Simulation summary

amorphous indium-gallium oxide (1:5 In:Ga), O atom (bonded to 2 In and 2 Ga; 2.47 Å from the defect) at interstitial H (charge -1; as H on metal; nearest metals Ga at 1.6 Å, Ga at 2.0 Å, Ga at 2.4 Å, In at 3.1 Å and Ga at 3.2 Å) by r²SCAN (remark: such values missed their lab check; a learned potential made the glass; usually not the lowest form at this charge) -> ¹⁷O NMR quadrupolar coupling parameter C_Q -2.88 MHz, ηQ 0.71
amorphous indium-gallium oxide (3:1 In:Ga), O atom (bonded to 4 In at 2.12 to 2.26 Å), defect-free, quenched sample 1 by r2SCAN with semicore states (remark: such values missed their lab check; a learned potential made the glass) -> ¹⁷O NMR quadrupolar coupling parameter C_Q 0.91 MHz
a-In–Ga–Zn–O with cation ratio In:Ga:Zn = 2:1:2, O atom (bonded to 3 In and 1 Zn; 3.95 Å from the defect) at interstitial H (charge -1; as a hydroxyl; nearest metals Zn at 2.3 Å, In at 2.5 Å, Zn at 2.5 Å, In at 2.6 Å and Ga at 2.7 Å) by LAK on r2SCAN geometries (remark: such values missed their lab check; a learned potential made the glass; it may ionize in a larger cell; metals trap two of the electrons, and in HSE06 such forms are almost never as stable as charge +1; includes a lasting rearrangement of the glass) -> ¹⁷O NMR quadrupolar coupling parameter C_Q -1.78 MHz
am-InGaZnO4, O atom (bonded to 1 In, 1 Ga and 1 Zn at 1.84 to 2.12 Å), defect-free, quenched sample 6 by r2SCAN with semicore states (remark: such values missed their lab check; a learned potential made the glass) -> ¹⁷O NMR quadrupolar coupling parameter C_Q 3.96 MHz